DFT results

We ran RPBE + Boltzmann transport on ScNi2Ga (space group Fm-3m) (remark: the same calculation in r2SCAN missed its lab check; the phonons aren't converged) and found that its carrier mean free path of the electrons at 295 K, as the ρλ product over the electron-phonon resistivity is 4.24 nm and its current-weighted average mean free path of electrons at 295 K is 4.76 nm.
When SrPd5 (space group P6/mmm) is calculated with r²SCAN + spin-orbit coupling + Boltzmann transport (remark: the same calculation in r2SCAN missed its lab check), the electron mean free path in the a direction at 295 K, as the ρλ product over the electron-phonon resistivity is 5.60 nm, the λc at 295 K, electron mean free path from (ρλ)_c/ρph,c is 4.15 nm, the current-weighted electron MFP along a at 295 K is 6.98 nm and the current-weighted electron MFP along c at 295 K is 4.79 nm.
When Cu2ScAl (space group Fm-3m) is calculated with PBEsol + Boltzmann transport (remark: the same calculation in r2SCAN missed its lab check), the carrier mean free path of the electrons at 295 K, as the ρλ product over the electron-phonon resistivity is 8.83 nm and the current-weighted average mean free path of electrons at 295 K is 9.77 nm.
When fluorite-type CoSi2 (space group Fm-3m) is calculated with PBEsol + Boltzmann transport (remark: the same calculation in r2SCAN missed its lab check), the carrier mean free path of the electrons at 295 K, as the ρλ product over the electron-phonon resistivity is 10.3 nm and the current-weighted average mean free path of electrons at 295 K is 11.0 nm.
When Heusler MgNi2In (space group Fm-3m) is calculated with PBEsol + Boltzmann transport (remark: the same calculation in r2SCAN missed its lab check), the carrier mean free path of the electrons at 295 K, as the ρλ product over the electron-phonon resistivity is 12.3 nm and the current-weighted average mean free path of electrons at 295 K is 15.9 nm.
When B2 RuGa (space group Pm-3m) is calculated with r²SCAN + spin-orbit coupling + Boltzmann transport (remark: the same calculation in r2SCAN missed its lab check), the carrier mean free path of the electrons at 295 K, as the ρλ product over the electron-phonon resistivity is 5.58 nm and the current-weighted average mean free path of electrons at 295 K is 6.03 nm.
We ran r²SCAN + spin-orbit coupling + Boltzmann transport on Cu3Ti-type Cu3Sn (axes labelled so that a is shorter than b) (remark: the same calculation in r2SCAN missed its lab check) and found that its electron mean free path in the a direction at 295 K, as the ρλ product over the electron-phonon resistivity is 17.4 nm, its electron mean free path λ along b at 295 K, from the ρλ product and the phonon-limited resistivity is 15.0 nm, its λc at 295 K, electron mean free path from (ρλ)_c/ρph,c is 14.6 nm, its current-weighted electron MFP along a at 295 K is 18.3 nm, its λe along b (current-weighted, T = 295 K) is 15.7 nm and its current-weighted electron MFP along c at 295 K is 15.5 nm.
When tetragonal WSi2 (space group I4/mmm) is calculated with PBEsol + Boltzmann transport (remark: the same calculation in r2SCAN missed its lab check), the electron mean free path in the a direction at 295 K, as the ρλ product over the electron-phonon resistivity is 40.2 nm, the λc at 295 K, electron mean free path from (ρλ)_c/ρph,c is 45.3 nm, the current-weighted electron MFP along a at 295 K is 43.2 nm and the current-weighted electron MFP along c at 295 K is 46.0 nm.
When Sc3MgRu2 (space group P4/mmm) is calculated with r²SCAN + Boltzmann transport (remark: this method missed its lab check), the electron mean free path in the a direction at 295 K, as the ρλ product over the electron-phonon resistivity is 10.2 nm, the λc at 295 K, electron mean free path from (ρλ)_c/ρph,c is 10.8 nm, the current-weighted electron MFP along a at 295 K is 11.4 nm and the current-weighted electron MFP along c at 295 K is 11.8 nm.
We ran PBEsol + Boltzmann transport on CrB-type yttrium monosilicide (remark: the same calculation in r2SCAN missed its lab check) and found that its electron mean free path in the a direction at 295 K, as the ρλ product over the electron-phonon resistivity is 8.20 nm, its electron mean free path λ along b at 295 K, from the ρλ product and the phonon-limited resistivity is 8.91 nm, its λc at 295 K, electron mean free path from (ρλ)_c/ρph,c is 7.09 nm, its current-weighted electron MFP along a at 295 K is 8.34 nm, its λe along b (current-weighted, T = 295 K) is 9.24 nm and its current-weighted electron MFP along c at 295 K is 7.82 nm.
We ran PBEsol + Boltzmann transport on W5Si3 (space group I4/mcm) (remark: the same calculation in r2SCAN missed its lab check; the mean free path is too short for Boltzmann transport to be reliable) and found that its electron mean free path in the a direction at 295 K, as the ρλ product over the electron-phonon resistivity is 3.10 nm, its λc at 295 K, electron mean free path from (ρλ)_c/ρph,c is 2.97 nm, its current-weighted electron MFP along a at 295 K is 3.48 nm and its current-weighted electron MFP along c at 295 K is 3.38 nm.
When Ru2B3 (space group P63/mmc) is calculated with r²SCAN + Boltzmann transport (remark: this method missed its lab check), the electron mean free path in the a direction at 295 K, as the ρλ product over the electron-phonon resistivity is 31.1 nm, the λc at 295 K, electron mean free path from (ρλ)_c/ρph,c is 23.5 nm, the current-weighted electron MFP along a at 295 K is 34.3 nm and the current-weighted electron MFP along c at 295 K is 25.9 nm.
We ran PBEsol + Boltzmann transport on LuPdAl (space group P-62m) (remark: the same calculation in r2SCAN missed its lab check; the lattice has imaginary phonons at 295 K in one or more functionals) and found that its electron mean free path in the a direction at 295 K, as the ρλ product over the electron-phonon resistivity is 4.85 nm, its λc at 295 K, electron mean free path from (ρλ)_c/ρph,c is 4.65 nm, its current-weighted electron MFP along a at 295 K is 5.27 nm and its current-weighted electron MFP along c at 295 K is 5.27 nm.
We ran RPBE + Boltzmann transport on C15 TiCr2 (remark: the same calculation in r2SCAN missed its lab check) and found that its carrier mean free path of the electrons at 295 K, as the ρλ product over the electron-phonon resistivity is 8.28 nm and its current-weighted average mean free path of electrons at 295 K is 9.72 nm.
We ran RPBE + Boltzmann transport on Ni5Al3 (space group Cmmm) (axes labelled so that a is shorter than b) (remark: the same calculation in r2SCAN missed its lab check) and found that its electron mean free path in the a direction at 295 K, as the ρλ product over the electron-phonon resistivity is 8.79 nm, its electron mean free path λ along b at 295 K, from the ρλ product and the phonon-limited resistivity is 8.57 nm, its λc at 295 K, electron mean free path from (ρλ)_c/ρph,c is 8.81 nm, its current-weighted electron MFP along a at 295 K is 9.96 nm, its λe along b (current-weighted, T = 295 K) is 9.56 nm and its current-weighted electron MFP along c at 295 K is 9.66 nm.
When MgAu2Ga (space group P63/mmc) is calculated with RPBE + Boltzmann transport (remark: the same calculation in r2SCAN missed its lab check), the electron mean free path in the a direction at 295 K, as the ρλ product over the electron-phonon resistivity is 13.6 nm, the λc at 295 K, electron mean free path from (ρλ)_c/ρph,c is 10.6 nm, the current-weighted electron MFP along a at 295 K is 14.3 nm and the current-weighted electron MFP along c at 295 K is 11.6 nm.